Formula; System; Theory; Remark; Harmonic wavenumber [cm-1]; Harmonic wavenumber with D in place of H [cm-1]
(101)-oriented alpha-cristobalite SiO2 with 4.9 Q3 Si-OH surface sites per nm²; "band of the torsion of OH bonded to Si (the lower in wavenumber of 2 such; one mode per cell) at the reacting site after the step O-H* + SiMe3(NEt2) → O-SiMe2(NEt2)* + CH4, cell covering 1.6 square nanometres"; r2SCAN+rVV10; "such values missed their lab check in r2SCAN+rVV10; the product may have lower forms; less sure, as it couples to atoms that were held"; 611; 440